First-principles data

According to rev-vdW-DF2, the elementary step cyclo[C(CHCH2)CHCHCHCHCH]* + O* -> cyclo[C(CHCH)CHCHCHCHCH]* + OH* on the Mo(110) surface (remark: this method missed its lab check) has an activation barrier from the separately adsorbed reactants of 1.36 eV.
At the ωB97M-V//ωB97X-D3(BJ) level, the gas-phase abstraction Ni(tmeda)Cl2 + CH3 → Ni(CH3N(CH3)CH2CHN(CH3)CH3)Cl2 + CH4 (tmeda: tetramethylethylenediamine) (remark: spin-contaminated) shows a Eckart tunneling factor at the highest transition state (100 °C) of 11, a Eckart tunneling factor at the highest transition state (200 °C) of 4, a Eckart tunneling factor at the highest transition state (300 °C) of 2.5 and a Eckart tunneling factor at the highest transition state (400 °C) of 1.9.
At the RPBE//rev-vdW-DF2 level, CH3-covered Ir(111) (1.03 nm² cell) (remark: a forced packing, past saturation) shows a mean adsorption energy per adsorbate (negative if bound) (11.6 per nm²) of -0.76 eV.
According to rev-vdW-DF2//r2SCAN+rVV10, the reaction Ti(acac)4* → Ti vacancy + Ti(acac)4(g) at a top Ti atom (originally bonded to 4 O and 2 F) on anatase TiO2(101) fluorinated to 10.3 F per nm² (1.16 nm² cell) (remark: not checked against measurements; crowded by its periodic images) has a desorption energy of the etch product of 2.86 eV.
According to LAK on r2SCAN geometries, a Ga atom (bonded to 4 O at 1.80 to 1.89 Å) (the higher in coupling of 2 such) in InGaZnO4 in the amorphous state (defect-free, quenched sample 7) (remark: such values missed their lab check; a learned potential made the glass; the sign means little, as η is near 1) has a quadrupole coupling C_Q of ⁷¹Ga of 12.7 MHz.
According to ωB97M-V//PBE0-D3(BJ), the gas-phase reaction Ir(EtCp)(cod) → IrH(cod) + cyclo[C(CHCH3)CHCHCHCH] (cod: 1,5-cyclooctadiene) (remark: this method missed its lab check on main-group barriers; the saddle lies below the separated products) has an activation enthalpy at 298 K (one step) of 336.4 kJ/mol.
At the optB88-vdW//rev-vdW-DF2 level, the reaction TaBr5(g) + 9/2 SiH4(g) → TaSi2(s) + 5/2 SiBr2(g) + 9 H2(g) (remark: this method missed its lab check, putting depositions too far uphill) shows an electronic reaction energy of 2.22 eV, a reaction free energy with each gas at 1 bar (200 °C) of -1.58 eV, a reaction free energy with each gas at 1 bar (300 °C) of -2.29 eV and a reaction free energy with each gas at 1 bar (400 °C) of -3.02 eV.
At the HSE06 (relaxed in HSE06) level, a substitutional fluorine impurity (F_O) in amorphous In-Ga-Zn-O of composition In:Ga:Zn = 1:3:6 (at an O site originally bonded to Ga at 1.83 Å, Zn at 1.94 Å, Zn at 1.94 Å, Zn at 2.40 Å) (remark: a learned potential made the glass; not checked against measurements; one site in one model) shows a transition level below conduction band (+1/-1) of -0.61 eV.
At the scalar-relativistic LDA level, an isolated pair of neutral Cl and Br atoms (lowest electronic state found, head-on collision, by centre-of-mass energy) (remark: not checked against measurements) shows a distance of closest approach (at 1000 eV) of 0.525 Å and a distance of closest approach (at 3000 eV) of 0.3497 Å.
According to HSE06 (relaxed in HSE06), chlorine substituting for oxygen in amorphous indium gallium oxide with In:Ga = 1:5 (at an O site originally bonded to Ga at 1.84 Å, Ga at 1.84 Å, Ga at 1.92 Å) (remark: a learned potential made the glass; not checked against measurements; one site in one model; includes a lasting rearrangement of the glass) has a reaction energy of filling the O vacancy (negative if favourable) (from ½Cl2, charge 0 when empty and +1 when filled, Fermi level at the conduction band minimum) of -1.22 eV and a reaction energy of filling the O vacancy (negative if favourable) (from ½Cl2, charge +2 when empty and +1 when filled, Fermi level at the conduction band minimum) of -2.99 eV.
According to HSE06 on r2SCAN geometries, a Zn atom (bonded to 4 O at 1.94 to 2.04 Å) in amorphous indium gallium zinc oxide with an atomic ratio of In:Ga:Zn = 1:3:2 (defect-free, quenched sample 5) (remark: such values missed their lab check; a learned potential made the glass) has a quadrupole coupling C_Q of ⁶⁷Zn of 32.0 MHz.
According to RPBE on r2SCAN geometries, Ti impurity in MoN [Pnma, No. 62] (rich limits set by the pure elements or spontaneous vacancies, ignoring other compounds) (remark: the same calculation in r2SCAN missed its lab check; the perfect host can distort, which makes this less sure; this route is in doubt) has an equilibrium activation energy of diffusion by Mo vacancies, from its most stable site (Mo-rich) of 3.13 eV and an equilibrium activation energy of diffusion by Mo vacancies, from its most stable site (N-rich) of 2.69 eV.
According to r2SCAN, Rh substituting for Al at the Σ5 (310)[001] symmetric tilt grain boundary in CsCl-type RhAl (most stable site, one antisite atom per 0.84 nm²) has a shortest Rh-Al distance from the antisite atom of 2.30 Å, a shortest Rh-Rh distance from the antisite atom of 2.66 Å, a Bader charge of the Rh antisite atom of -0.93 e and a Voronoi volume of the Rh antisite atom of 15.0 Å³.
At the r2SCAN+rVV10 level, tetrakis(ethylmethylamido)hafnium adsorbed on a full inhibitor layer of butanethiol (bound by BuSH → C4H9S* + ½ H2; 5.7 per nm²), less one molecule per cell, on clean (0001) surface of ruthenium (1.57 nm² cell) (remark: not checked against measurements) shows a molecular adsorption energy (negative if bound) of -0.74 eV.
At the PBE0-D3(BJ)//ωB97X-D3(BJ) level, the dipolar dissociation (DD) channel e⁻ + AsOF2 → F⁻ + [AsOF]⁺ + e⁻ (gas phase) (remark: not checked against measurements) shows a thermochemical threshold energy at 0 K of 10.51 eV.
According to r2SCAN+rVV10//rev-vdW-DF2, the reaction 4 RuSi(s) + [RuCl2(CO)3]2(g) → 3 SiO2(s) + 6 Ru(s) + 6 C(s) + SiCl4(g) (remark: this method missed its lab check, putting depositions too far uphill) has an electronic reaction energy of -14.93 eV, a reaction free energy with each gas at 1 bar (200 °C) of -13.54 eV, a reaction free energy with each gas at 1 bar (300 °C) of -13.28 eV and a reaction free energy with each gas at 1 bar (400 °C) of -12.99 eV.
At the B2GP-PLYP-D3(BJ)//ωB97X-D3(BJ) level, the gas-phase dissociative electron attachment e⁻ + IrH(PF3) → Ir(PF3)⁻ + H (remark: not checked against measurements; a ground state's spin is unsure) shows a thermochemical threshold energy at 0 K of 1.27 eV.
At the r2SCAN level, an O atom (bonded to 3 In and 1 Zn; 2.78 Å from the defect) at an O vacancy (charge 0; the missing O was bonded to 2 In and 1 Ga; nearest metals In at 1.7 Å, In at 1.8 Å, Ga at 2.2 Å, In at 3.6 Å and Zn at 3.8 Å) in amorphous indium gallium zinc oxide with an atomic ratio of In:Ga:Zn = 10:1:1 (remark: such values missed their lab check; a learned potential made the glass; it may ionize in a larger cell) shows a quadrupole coupling C_Q of ¹⁷O of 1.70 MHz and a field-gradient asymmetry η of 0.46.
According to rev-vdW-DF2, splitting of RhH(CO)3* into co-products RhH(CO)2* and CO* on the (111) face of rhodium (remark: this method missed its lab check) has an activation barrier from the adsorbed reactant of 0.24 eV.
At the PBEsol level, S_Al at the Σ5 (210)[001] STGB of CsCl-type RuAl (one solute atom per 1.19 nm²) (remark: not checked against measurements) shows a Rice-Wang change in the work of separation per solute atom (negative if embrittling) (solute at its most stable site on either fracture surface) of -0.73 eV.
At the RPBE//r2SCAN+rVV10 level, the reaction PH3(g) → PH2* + H* (dissociative adsorption) at the two atoms of one dimer (bare Si and bare Si) on clean Si0.75Ge0.25(001)-(2×1) strained to Si (−1.0%) (2.36 nm² cell) (remark: not checked against measurements; one random arrangement of the alloy) shows an adsorption energy before reaction (negative if bound) of -0.76 eV and a reaction energy (from the separated reactants to the product) of -1.67 eV.
At the transition-state theory on optB88-vdW//r2SCAN+rVV10 level, the reaction RuO4 → RuO3* + O* on bare W(110) (1.13 nm² cell, gas at 10 Pa) (remark: r2SCAN+rVV10 missed its lab check on sticking probabilities; a higher saddle may lie on the way; a lower, reacted state exists; an upper limit; no saddle was found) shows a log10 of the reaction probability per collision (250 °C) of 0.0.
According to r2SCAN, an O vacancy filled by one H in amorphous In-Ga-Zn oxide, In:Ga:Zn atomic ratio 3:1:1 (mean over sites) (remark: a learned potential made the glass; not checked against measurements) has a reaction energy per H of filling the vacancy from H2 gas (negative if favourable) (charge 0 when empty and +1 when filled, Fermi level at the conduction band minimum) of -0.85 eV and a reaction energy per H of filling the vacancy from H2 gas (negative if favourable) (charge +2 when empty and +1 when filled, Fermi level at the conduction band minimum) of 0.01 eV.
According to r2SCAN+rVV10, the reaction Si-C + H2 → Si-H + H-C of one molecule with one Si-C bond in hydrogenated amorphous silicon carbonitride (SiCN:H) with 39% H (modelled as Si36N22C28H54) (at one 1.95 Å bond picked for a low transition state, with the attacked Si bonded to 2 N and 2 C, and the leaving C to 1 H and 3 Si at angles of 85°, 108° and 122° to the bond) (remark: the glass is a bond-switching model) has a zero-point correction to the energy of the molecule beside the bond before it reacts (relative to the free gas and the empty glass) of 0.05 eV, a zero-point correction to the transition-state energy (relative to the free gas and the empty glass) of 0.10 eV and a zero-point correction to the reaction energy (from the free gas and the empty glass) of 0.28 eV.